crystal & case & method & remark & energy relative to the bulk rutile (P42/mnm) phase [meV per cation] \\
\hline
a free-standing (100) film of 6 cation layers cut from rutile (P42/mnm) TiO2 & bare & PBEsol on r2SCAN+rVV10 geometries & not checked against measurements; these methods wrongly put other TiO2 phases below rutile & 228.8 \\